Calculated properties

With r²SCAN+U, we obtain for ordered Ba0.5Sr0.5CoO3 [P-6m2, #187] a mean combined spin moment of each Co atom and the polarization it induces of 1 μB.